First-principles data

According to PET-OMAD-S (machine-learned potential), intermetallic CuAu3 (Pm-3m) has a longitudinal sound velocity vl (polycrystalline) of 3.413 km/s, a vt (polycrystal) of 1.410 km/s and a Debye temperature derived from elastic moduli of 190.0 K. According to DFT-PBEsol, the indium aluminum nitride InAlN2 (P3m1) (ε_biax = -2.4% in the (10-10) plane) has a longitudinal sound velocity vl (polycrystalline) of 7.056 km/s, a vt (polycrystal) of 3.600 km/s and a Debye temperature derived from elastic moduli of 516.9 K.